Relaxed structures from a DFT study of the aqueous cleavage of the Si-Si bond of Si(SiH3)2(OH)-SiH3 (a cluster model of silicon) by OH⁻; 2 further explicit waters

They can include metastable forms and fragments. Learned potentials proposed many of the starting structures.

The reactants' complex (15 H, 4 O and 4 Si atoms, charge -1, singlet), relaxed in B3LYP-D4 in a continuum of water:
23
pbc="F F F"
O -0.974 0.017 0.507
Si 0.519 -0.028 -0.123
Si 1.598 2.072 -0.094
Si 0.548 -0.727 -2.378
Si 1.96 -1.509 1.021
O -2.983 -0.637 -1.092
O -1.848 2.355 1.392
O -1.486 -1.58 2.556
H -2.223 -0.374 -0.493
H 2.953 1.974 -0.708
H 1.776 2.596 1.29
H 0.838 3.101 -0.86
H 1.941 -0.723 -2.912
H -0.264 0.168 -3.251
H 0.014 -2.108 -2.547
H 3.307 -1.528 0.383
H 1.445 -2.909 1.011
H 2.15 -1.12 2.448
H -3.016 0.057 -1.765
H -1.522 1.473 1.044
H -1.984 2.896 0.601
H -1.296 -0.986 1.77
H -1.451 -2.478 2.198

The products' complex (15 H, 4 O and 4 Si atoms, charge -1, singlet), relaxed in B3LYP-D4 in a continuum of water:
23
pbc="F F F"
O -0.606 -1.55 -2.547
Si -0.224 -0.494 -1.285
Si -2.345 0.466 -0.851
Si 1.223 1.146 -2.199
Si 0.032 1.134 2.485
O 0.444 -1.205 -0.02
O 2.987 -0.85 0.519
O -0.994 -2.634 1.646
H 0.134 -2.038 -2.942
H -3.211 -0.419 -0.02
H -3.089 0.749 -2.113
H -2.224 1.763 -0.127
H 1.704 2.121 -1.18
H 2.433 0.53 -2.819
H 0.552 1.941 -3.271
H 1.126 0.22 2.888
H -0.172 2.138 3.563
H -1.227 0.374 2.303
H 0.392 1.841 1.236
H 3.017 -0.2 1.235
H 2.005 -0.97 0.324
H -0.453 -2.07 1.009
H -1.504 -1.995 2.164

An intermediate (15 H, 4 O and 4 Si atoms, charge -1, singlet), relaxed in B3LYP-D4 in a continuum of water:
23
pbc="F F F"
O 0.766 1.509 0.191
Si 0.418 -0.061 -0.386
Si -1.39 -1.292 0.428
Si 1.154 -0.623 -2.533
Si -1.641 1.194 -1.858
O 1.647 -0.792 0.629
O 1.188 -0.959 3.303
O 0.201 1.667 2.962
H 0.297 2.218 -0.272
H -2.332 -0.428 1.193
H -1.059 -2.439 1.334
H -2.143 -1.86 -0.726
H 0.145 -1.515 -3.171
H 1.306 0.572 -3.412
H 2.464 -1.348 -2.593
H -3.032 1.305 -1.27
H -1.965 0.747 -3.267
H -1.321 2.661 -2.091
H 2.533 -0.404 0.553
H 0.522 -1.648 3.444
H 1.364 -0.968 2.326
H 0.39 1.7 2
H 0.488 0.763 3.214

An intermediate (15 H, 4 O and 4 Si atoms, charge -1, singlet), relaxed in B3LYP-D4 in a continuum of water:
23
pbc="F F F"
O 0.5 -1.275 -1.238
Si -0.523 -0.561 -0.145
Si -2.42 0.083 -1.38
Si -1.007 -2.064 1.6
Si -0.305 3.375 -1.194
O 0.184 0.743 0.603
O 2.697 0.181 1.557
O 2.796 -2.063 -0.02
H 1.348 -1.634 -0.863
H -2.071 0.792 -2.64
H -3.305 0.96 -0.567
H -3.204 -1.13 -1.748
H 0.223 -2.39 2.375
H -2.002 -1.486 2.544
H -1.565 -3.34 1.073
H -1.739 3.868 -1.36
H 0.347 4.729 -0.934
H 0.041 3.265 -2.675
H 0.09 1.633 0.078
H 2.629 0.023 2.511
H 1.791 0.461 1.279
H 2.843 -1.314 0.626
H 2.651 -2.854 0.521
